First-principles data

a-InGaZnO$_{4}$ obtained at a quenching rate of 270 K ps⁻¹, Ga atom (bonded to 5 O; 4.00 Å from the defect) at interstitial H (charge +1; as a hydroxyl; nearest metals Zn at 2.5 Å, Ga at 2.6 Å, In at 2.6 Å, Zn at 2.9 Å and In at 3.1 Å) by r²SCAN (remark: such values missed their lab check; a learned potential made the glass; the sign means little, as η is near 1) -> ⁷¹Ga C_Q -15.7 MHz, η$_{Q}$ 0.96